Computed values

| Compound | Space group | System | Theory | Remark | Result |
|---|---|---|---|---|---|
| amorphous ternary oxide containing gallium and zinc in a mole ratio of 1 to 1 | - | Ga atom (with a share of the trapped electrons; neighbours O at 1.82, 1.87 and 1.99 Å; nearest metal Zn at 2.62 Å; 1.5 Å from the defect) at an O vacancy holding one H (charge -1; as H on metal; the missing O was bonded to 1 Ga and 3 Zn; nearest metals Ga at 1.5 Å, Zn at 1.7 Å, Zn at 1.8 Å, Zn at 2.0 Å and Ga at 3.3 Å) | LAK ΔSCF on r2SCAN geometries | not checked against measurements; a learned potential made the glass; metals trap two of the electrons, and in HSE06 such forms are almost never as stable as charge +1; without the cell's charged background, about 0.2 eV higher per unit of positive charge | ΔBE(Ga 2p) relative to the Ga mean in the defect-free film -0.53 eV |
| hydroxylated (-111)-oriented monoclinic ZrO<sub>2</sub> surface with 4.5 × 10¹⁴ bridging OH/cm² | - | band of the bend of OH bonded to Hf and Zr (mixed with the Hf-O stretch of OH bonded to Hf and Zr; the 3rd highest in wavenumber of 3 such; one mode per cell) at the reacting site after the step O-H* + HfCl4 → O-HfCl3* + HCl, cell covering 1.3 square nanometres | r2SCAN+rVV10 | not checked against measurements; the product may have lower forms | out-of-plane IR intensity per cell 6.2 km/mol |
| aqueous Si(GeH<sub>3</sub>)F<sub>2</sub>-GeH<sub>3</sub> + HF<sub>2</sub>⁻ reaction (Si–Ge cleavage, SiGe cluster model) | - | with 3 extra explicit water molecules and 1 M etchant, via an associative route | ωB97M-V/SMD//B3LYP-D4 | this method missed its lab check; in ωB97M-V/SMD it lies below a neighboring minimum, so is no barrier from that side | relative Gibbs energy of TS1 (Si-F formation, 25 °C, separated reactants taken as zero) 15.4 kJ mol⁻¹ |
| Mo(110)-(2×1)-O (θ = 1/2, 3-fold hollow sites) | - | O atom (in CH3O3S; bonded to S, and to 2 Mo of the surface) of reacted MeSO3H (split into CH3O3S (on Mo) and H (on O)), surface concentration Γ = 0.89 nm⁻² | r2SCAN ΔSCF on r2SCAN+rVV10 geometries | not checked against measurements; other products may be lower | core-level O 1s binding-energy shift (relative to O bonded to S in gaseous MeSO3H, after adding the adsorbate-free surface's work function) -0.73 eV; initial-state part of the O 1s shift (relative to O bonded to S in gaseous MeSO3H, after adding the adsorbate-free surface's work function) 2.27 eV; final-state (screening) part of the O 1s shift (relative to O bonded to S in gaseous MeSO3H, after adding the adsorbate-free surface's work function) -3.00 eV |
| bare TiN(100) | - | RuO4 adsorbed on a full inhibitor layer of HCOOH (bound by HCOOH → CHO2* + ½ H2; 5.6 per nm²), less one molecule per cell,, 1.78 nm² cell, gas at 10 Pa | transition-state theory on rev-vdW-DF2//r2SCAN+rVV10 | not checked against measurements; with estimated vibrations | log10 θ<sub>mol</sub>,eq (fractional, non-reactive) at 250 °C 0.0 |
| the reaction H2O* + Cl* → HCl* + OH* on W(110) | - | - | rev-vdW-DF2 | - | d(O–H) at the transition state for the bond being cleaved 3.77 Å; TS H···Cl distance (bond formation) 1.30 Å; transition-state imaginary-mode wavenumber with immobile slab atoms, sign dropped 139 cm⁻¹; net Bader charge of the adsorbate at the transition state -0.54 e; ZPE correction to E<sub>a</sub>,fwd -0.13 eV |
| gaseous SeCl3⁺ | - | cation of: selenium trichloride | ωB97M-V//ωB97X-D3(BJ) | - | multiplicity of the most stable spin state 1 |
| amorphous InGaZnO_x (In/Ga/Zn molar ratio 2/3/1) | - | In atom (neighbours O at 2.10, 2.12, 2.19, 2.23, 2.26 and 2.38 Å; nearest metal Ga at 2.98 Å; 4.91 Å from the defect) at an O vacancy (charge +1; the missing O was bonded to 2 Ga and 1 Zn; nearest metals Ga at 1.8 Å, Zn at 2.0 Å, In at 2.5 Å, Ga at 3.0 Å and Zn at 3.2 Å) | DFT-r2SCAN | not checked against measurements; a learned potential made the glass; it may ionize in a larger cell; this method's Ga and In couplings were 30 to 70% too small in two measured radicals; the isotropic part lacks core polarization; this form is never the stable one in HSE06 | ¹¹⁵In Fermi contact hyperfine coupling 217 MHz; ¹¹⁵In A-tensor principal value (smallest by absolute value) 214 MHz; principal value of A(¹¹⁵In) with the second-largest magnitude 215 MHz; ¹¹⁵In hyperfine coupling tensor principal component (largest in magnitude) 222 MHz |
| amorphous indium zinc oxide (1:1 In:Zn) with one O replaced by N | - | O site whose first shell was Zn (1.93, 1.95, 2.18 Å) and In (2.05 Å), electron chemical potential at the CBM, atomic chemical potentials set by ½N<sub>2</sub> and ½O<sub>2</sub> | HSE06 (relaxed in HSE06) | a learned potential made the glass; not checked against measurements, and a related check on crystals missed; one site in one model | formation energy at charge +1 5.18 eV; formation energy at charge 0 4.82 eV; formation energy at charge -1 4.31 eV |
| indium monoarsenide (InAs) | F-43m | sessile Lomer edge dislocation, Burgers vector 1/2⟨110⟩, line along ⟨110⟩, glide plane (001), core structure: 5/7 ring, dipole array with cores 21 Å apart | DFT-r2SCAN | not checked against measurements; the cell has little or no gap, so it may not be converged; the crystal between the cell's cores is strongly sheared | shortest In-As bond length at the In core 2.56 Å; longest In–As bond length in the In dislocation core 2.88 Å; In-In bond length at the In core 2.76 Å |
| TiO<sub>2</sub> (anatase, (101) surface, no adsorbates) | - | ordered monolayer of the amine C18H39N (R-NH2 → RNH2*, R = octadecyl), packing density 2.58 molecules/nm², 1 per supercell | r2SCAN+rVV10 on rev-vdW-DF2 geometries | this kind of calculation missed its lab check; such changes were mostly too negative | work function shift relative to the uncoated surface, from the vacuum potential step in the absence of band bending -1.83 eV |
| a-InGaZnO<sub>4</sub> at a low density of 5.53 g/cm³ | - | Ga atom (neighbours O at 1.76, 1.82 and 1.94 Å; H at 1.72 Å; nearest metal Zn at 3.03 Å; 1.72 Å from the defect) at an O vacancy holding one H (charge +1; as H on metal; the missing O was bonded to 1 In and 2 Ga; nearest metals Ga at 1.8 Å, Ga at 1.8 Å, In at 2.2 Å, Zn at 3.4 Å and In at 3.4 Å) | DFT-r2SCAN | not checked against measurements; a learned potential made the glass; without the cell's charged background, about 0.2 eV higher per unit of positive charge; with the core hole its sign may differ | initial-state chemical shift of the Ga 1s binding energy from its mean in the defect-free film 0.93 eV; defect-induced initial-state shift in the Ga 1s binding energy of the same atom 0.84 eV |
| bare cobalt(0001) | - | reaction [C4H9S]* + Ru(EtCp)2 → EtCp* + [C4H9S]Ru(EtCp) (Ru(EtCp)2 = bis(ethylcyclopentadienyl)ruthenium) at a full inhibitor layer of butanethiol (bound by BuSH → C4H9S* + ½ H2; 6.1 per nm²), 1.47 nm² supercell, gas pressure 10 Pa | transition-state theory on rev-vdW-DF2//r2SCAN+rVV10 | not checked against measurements; a structure isn't fully relaxed; a surface atom is drawn up, over an unknown barrier; an inhibitor lifts off the surface, over an unknown barrier; from a constrained structure, not a true saddle; the final products' energy is unknown; with estimated vibrations | log10 of the site-normalized net reaction rate in s⁻¹ at 150 °C, with competing channels neglected -79.7; log10 of the site-normalized net reaction rate in s⁻¹ at 250 °C, with competing channels neglected -64.7; log10 of the site-normalized net reaction rate in s⁻¹ at 350 °C, with competing channels neglected -54.5 |
| amorphous SiO2 with 4.1 OH per nm² | - | etch step (*O)3Si(OH) + HI(g) → (*O)3SiI + H2O(g) (HI replacing OH), at a site where one Si atom starts bonded to O at 1.59, O at 1.61, O at 1.64, O at 1.65 Å, 1.45 nm² cell | r2SCAN+rVV10 | one patch of a glass that a learned potential made; one site of one small amorphous model; the surface is metastable, as it has a lower form | ZPE(TS) − ZPE(adsorbed state) 0.10 eV; zero-point energy correction to the transition-state energy, relative to the separated reactants 0.14 eV; ZPE correction to the adsorption energy before reaction 0.04 eV; ZPE correction to the reaction energy (separated reactants → separated products) 0.04 eV |
| isolated system of one neutral carbon atom and one neutral yttrium atom | - | lowest-energy state found, with respect to the isolated atoms | scalar-relativistic ωB97M-V | not checked against measurements | interatomic potential energy U(r) at r = 1.5 Å -0.408 eV; interatomic potential energy U(r) at r = 1.6 Å -1.796 eV |
| gas-phase dissociation GeH3(NHMe)⁺ → GeH3 + NHMe⁺ (rearranged) | - | - | ωB97M-V//ωB97X-D3(BJ) | not checked against measurements | E<sub>diss</sub> at 0 K 0.94 eV |